Calculated properties

Within optB88-vdW, the (100) surface of ferruccite (NaBF4) (Cmcm) (6.8 Å film) is found to have a calculated band gap of 7.92 eV. a cubic Au₁₂Ge(001) slab (Im-3, No. 204) (t_film = 3.8 Å) was studied in r2SCAN (remark: doubtful), where its N(E) within ~0.2 eV of EF equals 0.375 states/eV per atom.